DFT results

Task: estimate the MS1 result for LiFeI4 (space group P2/m) (no spin) (remark: doubtful: it includes the strain energy of another functional's geometry).
Answer: energy relative to the ferromagnetic start 392.6 meV per Fe atom

Q: What does BEEF-vdW give for monoclinic FeSn (space group C2/m) (non-spin-polarized) (remark: doubtful: it includes the strain energy of another functional's geometry)?
A: The energy relative to the ferromagnetic start is 314.1 meV per Fe atom.

Q: What does DFT-LDA give for triclinic Ag2AlFeCl6I2 (space group P1) (magnetic moments reversed on every other (010) plane) (remark: doubtful: it includes the strain energy of another functional's geometry)?
A: The energy relative to the ferromagnetic start is -19.34 meV per Fe atom.

Q: What does DFT (PBEsol) give for Fe2Pd7 (space group Fmmm) (no spin) (remark: doubtful)?
A: The energy relative to the ferromagnetic start is 1078 meV per Fe atom.

Q: What does optB88-vdW give for hexagonal LaFe2Ga (space group P63/mmc) (non-spin-polarized) (remark: doubtful: it includes the strain energy of another functional's geometry)?
A: The energy relative to the ferromagnetic start is 96.38 meV per Fe atom.

Q: What does r2SCAN meta-GGA give for tetragonal Fe2Pd3Au (space group P4/mmm) (non-spin-polarized) (remark: doubtful: it includes the strain energy of another functional's geometry)?
A: The energy relative to the ferromagnetic start is 1778 meV per Fe atom.

Q: What does LDA+U give for CaFeSi2O6 (space group C2/c) (no spin) (remark: doubtful: it includes the strain energy of another functional's geometry)?
A: The energy relative to the ferromagnetic start is 1361 meV per Fe atom.

Q: What does DFT-LDA give for orthorhombic Y2FeC (space group Immm) (non-spin-polarized) (remark: doubtful: it includes the strain energy of another functional's geometry)?
A: The energy relative to the ferromagnetic start is -4.61 meV per Fe atom.